Calculated properties

* La2IrGa (P2_1/m): r2SCAN field gradient Vzz (Ga) 4.17 ×10²¹ V/m², field gradient's asymmetry (Ga) 0.58, quadrupole coupling size (Ga) 17.2 MHz, highest NQR line (Ga) 9.08 MHz
* C11H15Cl2NO2 (P21): r²SCAN+rVV10 energy above hull 144 meV/atom, cohesive energy 4.61 eV/atom, density 1.45 g/cm³
* ordered Ca4As0.5P2.5 (I-4): r2SCAN interband ε2 (0.5 eV) 42, interband ε2 (0.75 eV) 9.1, interband ε2 (1 eV) 5.8, interband ε2 (1.25 eV) 4.2, interband ε2 (1.5 eV) 1.3, interband ε2 (2 eV) 0.25
* Rh3PtZn4 (R-3m): r2SCAN formation energy -0.5 eV/atom